Calculated properties

At the DFT (r2SCAN) level, CeMnAsO (P4/nmm) (at 600 K) shows a frequency below which phonons contribute 50% of κL of 60 1/cm and a frequency below which phonons contribute 90% of κL of 274 1/cm.